At the PBEsol level, InScO3 (space group R32) shows a calculated minimum vertical band gap of 3.075 eV.

At the PBE level, PdPtFe2 (space group Pmmm) shows a volumetric mass density of 12.32 g/cc, a ⟨dNN⟩ of 2.687 Å, a lattice parameter along the a axis of 2.717 Å, a unit cell dimension b of 3.764 Å, a c of 5.445 Å and an avg. NN distance at the Fe site (12 neighbors) of 2.700 Å.